Calculated properties

Formula, Symmetry, System, Theory, Result
LaP3O9, #20, -, r2SCAN, mean atoms-in-molecules (AIM) charge on La 2.38 e; mean atoms-in-molecules (AIM) charge on P 3.89 e; mean atoms-in-molecules (AIM) charge on O -1.56 e
K2MnP2S7, #2, -, HSE06, calculated min. direct gap 1.23 eV
SnTaF7, P21/m, -, r2SCAN, n(F 2p) per atom summed over filled states 5.5; occupied F 2p band center relative to the valence band maximum -3.52 eV
antarcticite (CaCl2·6H2O), -, -, r²SCAN+rVV10, mean atoms-in-molecules (AIM) charge on Ca 1.69 e; mean atoms-in-molecules (AIM) charge on O -1.25 e; mean atoms-in-molecules (AIM) charge on H 0.61 e; mean atoms-in-molecules (AIM) charge on Cl -0.75 e
CaNiSb, #62, 121Sb nuclear gamma resonance (NGR) spectrum, r2SCAN, chemical isomer shift of antimony with respect to InSb 1.84 mm/s; e²qQ for Sb -3.30 mm/s; principal component of the electric field gradient at the antimony site 7.53 ×10²¹ V/m²; antimony electric field gradient (EFG) asymmetry parameter 0.20
BaNi(SeO4)2, R-3, -, r²SCAN+U, second-order elastic constant C15 -0.8 GPa
CoAs2, P21/c, -, r²SCAN + SOC, SOC-induced valence-band spin splitting 0.00 meV; valence-band spin-splitting strength α_v 0.00 eV Å; conduction-electron spin splitting 0.00 meV; conduction-band spin-splitting coefficient α 0.00 eV Å
PbNi2GeO6, #146, -, r²SCAN+U shifted to the HSE06 gap, "calculated absorption threshold measured from the band-gap energy 0.29 eV; E_onset (direct absorption, α = 10/μm) 2.93 eV; α_direct at λ = 589 nm 1.8 per μm; ideal solar cell efficiency for a 0.5 μm thick absorber with direct absorption only 21.5 %"
Y4ZnSe3, #221, -, r2SCAN, interband imaginary permittivity ε″ at 0.5 eV 32; interband imaginary permittivity ε″ at 0.75 eV 31; interband imaginary permittivity ε″ at 1 eV 21; interband imaginary permittivity ε″ at 1.25 eV 21; interband imaginary permittivity ε″ at 1.5 eV 10; interband imaginary permittivity ε″ at 2 eV 5.8
YNiGa3Al, #63, -, r2SCAN, small-sphere absorption in water over the 400–700 nm range 12 μm²/μm³; small-sphere absorption in water over the 700–1350 nm range 4.4 μm²/μm³
FeCoPd4, #123, -, r2SCAN, width of the hyperbolic frequency range 0.00 eV; avg. Im ε_inter for λ from 800 to 2500 nm 35
LaPd5Sb2, #71, -, r2SCAN, interband imaginary permittivity ε″ at 3 eV 9.2; interband imaginary permittivity ε″ at 5 eV 6.3
AgPuBr4, #12, -, HSE06, calculated min. direct gap 2.82 eV
C12H9NO4, #2, -, HSE06, calculated band gap 3.85 eV
Y2Pt3Al9, #15, -, r2SCAN, average Bader volume of Y 15.8 Å³; average Bader volume of Pt 37.1 Å³; average Bader volume of Al 10.3 Å³
Ag6ZnAl, #123, -, r2SCAN, n(Ag 4d) per atom summed over filled states 9.8; centroid of the occupied Ag 4d PDOS (E_F = 0) -5.18 eV; n(Zn 3d) per atom summed over filled states 10; centroid of the occupied Zn 3d PDOS (E_F = 0) -7.70 eV; n(Al 3p) per atom summed over filled states 2.7; centroid of the occupied Al 3p PDOS (E_F = 0) -3.51 eV